First-principles data

| Crystal | Space group | System | Theory | Remark | Quadrupole coupling eQVzz/h of ¹⁴N [MHz] |
|---|---|---|---|---|---|
| wurtzite AlN | P63mc | Hf on Al's site next to Li on Al's site, charge 0, spin 1/2, about C1 symmetry, nucleus: N with 4 Al at 1.88 to 1.90 Å, 2.91 Å from the atom with the most spin | DD-PBE0 on HSE06 geometries | the sign means little, as η is near 1 | 0.11 |